DFT results

| Formula | Symmetry | Method | Result |
|---|---|---|---|
| Ag2PbPdCl8 | P2/m | r²SCAN+rVV10 | volume 24.5 Å³/atom |
| NiAs-type manganese antimonide | P6$_3$/mmc, #194 | DFT (r2SCAN) | quadrupole coupling size (Sb) 50.5 MHz; highest NQR line (Sb) 15.2 MHz |
| V$_6$C$_3$N | R3, #146 | DFT (r2SCAN) | bulk modulus 281 GPa |
| Rb2Ni2PoO6 | C2/m | r²SCAN+U shifted to the HSE06 gap | refractive index at long wavelengths 1.96; electronic permittivity 3.84; refractive index at 589 nm 2.03; birefringence at long wavelengths 0.159; birefringence at 589 nm 0.188; onset of direct absorption at 1 per μm 3.13 eV |